RPBE//r²SCAN+rVV10 gives the reaction Hf(NEtMe)4 → Hf(NEtMe)3* + NEtMe* (Hf(NEtMe)4 = tetrakis(ethylmethylamido)hafnium) on H-terminated Ru(0001) with one H atom in every fcc hollow (simulation cell cross-section 1.01 nm²) (remark: not checked against measurements) an energy change from isolated reactants to adsorbed products, surface annealed of 2.77 eV.